{"formula": "non-crystalline Si3N4 functionalized with NH2 at 4.3 groups/nm² and NH at 4.3 groups/nm²", "case": "surface N atom (bonded to N and 2 Si; 3.0 Å below the adsorbate-free surface's top heavy atom) beside reacted F2 (split into 2 × F (on Si)), coverage 0.86 per nm²", "xc": "PBEsol ΔSCF on r2SCAN+rVV10 geometries", "remark": "its lab check passed, but had no case like this; one small patch, and a learned potential made the glass; the surface is metastable, as it has a lower form; other products may be lower", "N 1s BE (vs. E_vac of the adsorbate-free surface, one-point calibration to experiment) [eV]": 402.11, "nitrogen 1s core-electron binding energy shift (ΔCEBE) from the same level in the substrate [eV]": 0.94}